crystal & system & theory & remark & result \\
\hline
clean distorted cubic-phase TaN(100) & reaction BuSH → SH* + C4H9* (BuSH = butanethiol), 1.54 nm² supercell & optB88-vdW//r2SCAN+rVV10 & r2SCAN+rVV10 missed its lab check on barriers; a structure isn't fully relaxed; its electronic state is in doubt; the ideal slab's distortion is peculiar to this cell & activation barrier (from the adsorbed state) 0.83 eV; transition-state energy (relative to the separated reactants) -0.49 eV \\
clean Pt(111) & reaction C2H3O2* → CH3* + CO2 at a full inhibitor layer of acetic acid (bound by AcOH → C2H3O2* + ½ H2; 7.2 per nm²), 1.67 nm² supercell & rev-vdW-DF2//r2SCAN+rVV10 & r2SCAN+rVV10 missed its lab check on layers' densities and losses; a higher saddle may lie on the way & activation barrier 2.45 eV \\
clean W(110) & bis(acetylacetonato)dioxomolybdenum adsorbed on a full inhibitor layer of acetic acid (bound by AcOH → C2H3O2* + ½ H2; 7.4 per nm²), less one molecule per cell,, 1.48 nm² supercell & transition-state theory on r2SCAN+rVV10 & not checked against measurements; with estimated vibrations & Arrhenius activation energy of molecular desorption (250 °C) 0.67 eV; log10 of the prefactor of molecular desorption in s⁻¹ (250 °C) 18.6; log10 of the rate constant of molecular desorption in s⁻¹ (150 °C) 10.5; log10 of the rate constant of molecular desorption in s⁻¹ (250 °C) 12.1; log10 of the rate constant of molecular desorption in s⁻¹ (350 °C) 13.1 \\
clean Ru(0001) & reaction Ru(EtCp)2 → C14H17Ru* + H* (by C-H scission; Ru(EtCp)2 = bis(ethylcyclopentadienyl)ruthenium) at a full inhibitor layer of benzoic acid (bound by PhCOOH → C7H5O2* + ½ H2; 1.9 per nm²), less one molecule per cell,, 1.57 nm² supercell & r2SCAN+rVV10 & an unconfirmed saddle; the inhibitors move aside, over an unknown barrier & Bader charge of the reacting Ru atom at the transition state 0.10 e; Bader charge of the reacting C atom at the transition state -0.26 e; Bader charge of the reacting H atom at the transition state -0.01 e \\
amorphous MoO3 with 4.1 OH per nm² (a model of molybdenum's native oxide), carrying the product of O-H* + Mo(NMe2)4 → O-Mo(NMe2)3* + HNMe2 & reaction Mo(NMe2)3* + H2 → MoH(NMe2)2* + HNMe2, 1.46 nm² supercell & optB88-vdW//r2SCAN+rVV10 & not checked against measurements; a spin crossing wasn't calculated; includes a rearrangement of the surface; its electronic state is in doubt; one patch of a glass that a learned potential made; the precursor's own reaction is doubtful & activation barrier (from the adsorbed state) 1.05 eV \\
dehydrated surface of amorphous SiO$_2$ bearing strained, exposed Si centers and 1.4 free OH groups per square nanometer & bis(ethylcyclopentadienyl)ruthenium adsorbed on a full inhibitor layer of aniline (bound by aniline → C6H6N* + H*; 1.4 per nm²), less one molecule per cell,, 1.45 nm² supercell & r2SCAN+rVV10 & crowded by its periodic images; one patch of a glass that a learned potential made; the slab has a lower form & shortest distance from the molecule's C to the surface's H 2.11 Å; height of the precursor's Ru above the undisturbed layer's top heavy atom 0.8 Å; net Bader charge of the adsorbed molecule 0.04 e \\
wurtzite CoO(0001) with 5.7 bridging OH per nm² (a model of cobalt's native oxide) & reaction O-H* + HfCl4 → O-HfCl3* + HCl at a full inhibitor layer of 3-hexyne (bound by hexyne + H* → C6H11*; 2.8 per nm²), less one molecule per cell,, 1.40 nm² cell & optB88-vdW//r2SCAN+rVV10 & not checked against measurements; this method nearly closes the oxide's gap & reaction energy (from the separated reactants to the separated products) -1.72 eV \\
clean Cu(111) & triethylaluminium adsorbed on a full inhibitor layer of aniline (bound by aniline → C6H6N* + ½ H2; 5.4 per nm²), 1.48 nm² supercell & optB88-vdW//r2SCAN+rVV10 & not checked against measurements & molecular adsorption energy (negative if bound) -0.71 eV \\
OH-terminated amorphous HfO$_2$ (6.7 OH nm⁻²) & reaction O-H* + HfCl4 → O-HfCl3* + HCl at a full inhibitor layer of 1,2-ethanedithiol (bound by ethanedithiol + OH* → C2H5S2* + H2O; 3.3 per nm²), 1.19 nm² supercell & rev-vdW-DF2//r2SCAN+rVV10 & not checked against measurements; an unconfirmed saddle; one patch of a glass that a learned potential made & transition-state energy (relative to the separated reactants) 0.26 eV; activation barrier (from the adsorbed state) 1.26 eV; shift of the transition-state energy by the inhibitor (inhibited less uninhibited surface, each at its best site) 1.57 eV \\
clean TiN(100) surface & reaction [C6H6N]* + SiH3(NSi2H6) → NSi2H6* + [C6H6N]SiH3* at a full inhibitor layer of aniline (bound by aniline → C6H6N* + ½ H2; 4.5 per nm²), less one molecule per cell,, 1.78 nm² supercell & r2SCAN+rVV10 & an unconfirmed saddle & Bader charge of the reacting Ti atom at the transition state 1.93 e; Bader charge of the reacting Si atom at the transition state 2.86 e \\
β-Si3N4(0001) with 6.0 OH and 6.0 NH per nm², carrying the product of O-H* + Mo(C6H6)2 → O-Mo(C6H6)(C6H6·H)* & reaction Mo(C6H6)(C6H6·H)* + H2 → MoH(C6H6)* + C6H6·H2, 1.50 nm² supercell & ωB97M-V//r2SCAN+rVV10 & not checked against measurements; the slab has a lower form & reaction energy (from the separated reactants to the adsorbed products) 0.58 eV; reaction energy (from the separated reactants to the separated products) 0.75 eV; desorption energy of the gaseous product 0.17 eV \\
clean, unfunctionalized surface of amorphous Al$_2$O$_3$ & reaction Ru(tmm)(CO)3 → Ru(tmm)(CO)2* + CO (Ru(tmm)(CO)3 = tricarbonyl(trimethylenemethane)ruthenium), 10 Pa gas pressure, 1.11 nm² cell & transition-state theory on rev-vdW-DF2//r2SCAN+rVV10 & this method missed its lab check on sticking probabilities; one patch of a glass that a learned potential made & log10 of the reverse rate constant in s⁻¹ (250 °C) 12.8; log10 of the reaction probability per collision (250 °C) -6.1 \\